DFT results

We ran PBE+D3(BJ) on the neutral Ta_Sn defect (site 1 of 2) in Se8Sn3Ta [P2/m] (24-atom simulation cell, with respect to the elemental phases) and found that its formation energy is -1.0 eV. When the neutral Fe_Pd defect in L12 FePd3 (32-atom supercell, Fe-rich conditions) is calculated with GGA-PBEsol, the formation energy is 0.1 eV. We ran PET-OMat-S+D3(BJ) (machine-learned potential) on the neutral V_Se defect in MoSSe [P-3m1] (24-atom simulation cell, with respect to the elemental phases) and found that its formation energy is 3.0 eV. When a neutral As vacancy (site 2 of 5) in In2Ga3As5 [Cm] (40-atom cell, from the pure elements) is calculated with PW91 (remark: doubtful: it includes the strain energy of another functional's geometry), the formation energy is 1.6 eV. We ran MACE-MPA-0 (machine-learned potential) on the neutral Sn_Ge defect (site 3 of 7) in ordered Sn0.125Ge0.875 [Pmm2] (32-atom supercell, Sn-rich conditions) and found that its formation energy is 0.3 eV. When a neutral Zr vacancy in A15 Zr3Au [Pm-3n] (32-atom cell, Zr-rich) is calculated with GGA-PBE (remark: doubtful: it includes the strain energy of another functional's geometry), the formation energy is 2.1 eV. When the neutral V_In defect in a sheet of indium(II) telluride (36-atom supercell, Te-rich conditions) is calculated with GGA-PBEsol, the formation energy is 1.4 eV. When a neutral O vacancy (next to 3 Cd and 1 Zn) in MgCd3Zn4O8 [P3m1] (32-atom cell, from the pure elements) is calculated with PBE+D3(BJ) (remark: doubtful: it includes the strain energy of another functional's geometry), the formation energy is 1.9 eV.